Sb impurity occupying Si site 2 in the amorphous Ti0.50Si0.50 contact film on Si (sample 4, neighbouring atoms: 5 Ti and 2 Si)
functional: a tunnelling model on r2SCAN (VASP, relaxed, spin orbit: False)
log₁₀(ρc in Ω·cm²): -9.38

carbon impurity occupying germanium site 24, surrounded by 7 Ti, in an amorphous Ti0.50(Si,Ge)0.50 film contacting Si0.5Ge0.5 (wide sample 6)
functional: a tunnelling model on HSE06 + spin-orbit coupling
log₁₀(ρc in Ω·cm²): -8.67

B-doped a-Co0.50Si0.50/Si contact sample 4 (dopant on Si site 3, layer 1, coordination: 3 Co + 2 Si)
functional: a tunnelling model on HSE06 (VASP, unrelaxed)
log₁₀(ρc in Ω·cm²): -9.04

Sn at film void site 1 (neighbors Ti ×4, Si ×5) in a-Ti0.50Si0.50/Si contact stack sample #23
functional: a tunnelling model on r2SCAN (our DFT code, on VASP's structure)
log₁₀(ρc in Ω·cm²): -9.36

aluminum dopant replacing silicon at site 1 of atomic plane 4 (coordinated by 4 Si) at the interface between silicon and amorphous Mo0.33Si0.67, sample 3
functional: a tunnelling model on r2SCAN (VASP, relaxed)
log₁₀(ρc in Ω·cm²): -9.39

tin dopant replacing silicon at site 3 of atomic plane 3 (coordinated by 4 Si) at the interface between silicon and amorphous Co0.50Si0.50, sample 2
functional: a tunnelling model on r2SCAN (VASP, relaxed)
log₁₀(ρc in Ω·cm²): -8.86

As for Si in plane 3 (site 1, with 4 Si as neighbours) at a contact of amorphous Ti0.50Si0.50 on Si, sample 14
functional: a tunnelling model on r2SCAN (VASP, relaxed)
log₁₀(ρc in Ω·cm²): -9.35

gallium dopant replacing silicon at site 1 of atomic plane 4 (coordinated by 4 Si) at the interface between silicon and amorphous Ti0.50Si0.50, sample 11
functional: a tunnelling model on r2SCAN (VASP, relaxed)
log₁₀(ρc in Ω·cm²): -9.25

sample 4 of the a-Ti0.33(Si,Ge)0.67/Si0.5Ge0.5 contact stack with Ga in place of Si in the amorphous layer (site 13, coordination shell of 4 Ti, 2 Ge and 1 Si)
functional: a tunnelling model on HSE06 + spin-orbit coupling
log₁₀(ρc in Ω·cm²): -8.65

indium dopant replacing silicon at site 2 of atomic plane 3 (coordinated by 4 Si) at the interface between silicon and amorphous Ti0.50Si0.50, sample 17
functional: a tunnelling model on r2SCAN (VASP, relaxed, spin orbit: False)
log₁₀(ρc in Ω·cm²): -9.16

Sb for Ge in the film (site 20, with 7 Ti, 1 Ge and 1 Si as neighbours) at a contact of amorphous Ti0.50(Si,Ge)0.50 on Si0.5Ge0.5, wide sample 6
functional: a tunnelling model on HSE06 + spin-orbit coupling
log₁₀(ρc in Ω·cm²): -8.56

boron dopant replacing silicon at site 2 of atomic plane 3 (coordinated by 4 Si) at the interface between silicon and amorphous Ti0.50Si0.50, sample 10
functional: a tunnelling model on HSE06 (our DFT code, unrelaxed)
log₁₀(ρc in Ω·cm²): -9.06

S_Si impurity at film site 1 in wide sample 1 of the Si/a-Ti0.50Si0.50 interface (local coordination 4 Ti + 3 Si)
functional: a tunnelling model on r2SCAN (VASP, unrelaxed)
log₁₀(ρc in Ω·cm²): -9.34

Al for Ge in plane 3 (site 4, with 1 Ti, 1 Ge and 3 Si as neighbours) at a contact of amorphous Ti0.33(Si,Ge)0.67 on Si0.5Ge0.5, sample 4
functional: a tunnelling model on r2SCAN (VASP, relaxed)
log₁₀(ρc in Ω·cm²): -9.29

As for Si in plane 1 (site 1, with 4 Si as neighbours) at a contact of amorphous Y0.33Si0.67 on Si, sample 4
functional: a tunnelling model on r2SCAN (VASP, relaxed, force limit: 0.01)
log₁₀(ρc in Ω·cm²): -9.19

S-doped a-Ti0.50(Si,Ge)0.50 contact on Si0.5Ge0.5 (wide sample 3, dopant on Ge site 7 in layer 1, coordination 3 Ti + 2 Ge + 1 Si)
functional: a tunnelling model on HSE06 + spin-orbit coupling
log₁₀(ρc in Ω·cm²): -8.85

Al-doped a-Ti0.62Si0.38/Si contact sample 2 (dopant on Si site 2, layer 1, coordination: 3 Ti + 4 Si)
functional: a tunnelling model on HSE06 + spin-orbit coupling
log₁₀(ρc in Ω·cm²): -8.76

Sn for Ge in the film (site 4, with 2 Ti, 3 Ge and 1 Si as neighbours) at a contact of amorphous Ti0.33(Si,Ge)0.67 on Si0.5Ge0.5, sample 4
functional: a tunnelling model on r2SCAN (VASP, relaxed)
log₁₀(ρc in Ω·cm²): -9.17

As for Ge in the film (site 5, with 2 Ti, 2 Ge and 2 Si as neighbours) at a contact of amorphous Ti0.50(Si,Ge)0.50 on Si0.5Ge0.5, sample 11
functional: a tunnelling model on r2SCAN (VASP, relaxed)
log₁₀(ρc in Ω·cm²): -8.82

wide sample 7 of the Se-doped a-Ti0.50(Si,Ge)0.50/Si0.5Ge0.5 junction (dopant in place of Ge at film site 12, 4 Ti + 2 Ge coordination)
functional: a tunnelling model on HSE06 + spin-orbit coupling
log₁₀(ρc in Ω·cm²): -8.54

antimony atom replacing germanium at site 4 (atomic plane 3, 4 Si in the first coordination shell) in sample 2 of the junction between Si0.5Ge0.5 and amorphous Ni0.50(Si,Ge)0.50
functional: a tunnelling model on r2SCAN (VASP, relaxed)
log₁₀(ρc in Ω·cm²): -9.42

P-doped a-Ti0.50Si0.50/Si contact (wide sample 6, dopant on Si site 5 in plane 1, coordination: 1 Ti + 4 Si)
functional: a tunnelling model on r2SCAN (VASP, relaxed, force limit: 0.01)
log₁₀(ρc in Ω·cm²): -9.20

boron replacing silicon at site 1 (surrounded by 1 Ge and 3 Si) in atomic layer 1 of sample 3 of an amorphous Ti0.33(Si,Ge)0.67 contact on Si0.5Ge0.5
functional: a tunnelling model on r2SCAN (VASP, relaxed)
log₁₀(ρc in Ω·cm²): -9.22

phosphorus dopant replacing silicon at site 4 of atomic plane 2 (coordinated by 4 Si) at the interface between silicon and amorphous Pt0.50Si0.50, sample 2
functional: a tunnelling model on HSE06 + spin-orbit coupling
log₁₀(ρc in Ω·cm²): -8.95